## the gas-phase oxidative addition Pt(acac)2 + N2H4 → Pt(acac)2(NH2)2, acac: acetylacetonate
ωB97X-D3(BJ) results
ΔS_rxn at 298 K and 1 bar: -158.9 J/(mol K)
ZPE correction to ΔH_rxn: -1.2 kJ mol⁻¹

## gas-phase reaction SiCl(NH2)3 + NH3 → Si(NH2)4 + HCl
ωB97X-D3(BJ) results
ΔS_rxn at 298 K and 1 bar: -24.8 J/(mol K)
ZPE correction to ΔH_rxn: -5.8 kJ mol⁻¹